First-principles data

* InGaZnO4 (amorphous, quench rate = 270 K/ps), O atom (bonded to 3 In and 1 Zn; 3.47 Å from the defect) at an O vacancy holding one H (charge -1; as H on metal; the missing O was bonded to 2 In and 2 Zn; nearest metals Zn at 1.8 Å, In at 2.1 Å, Zn at 2.1 Å, In at 2.4 Å and Ga at 3.3 Å): LAK on r2SCAN geometries (remark: such values missed their lab check; a learned potential made the glass; it may ionize in a larger cell; metals trap two of the electrons, and in HSE06 such forms are almost never as stable as charge +1) quadrupole coupling C_Q of ¹⁷O 3.32 MHz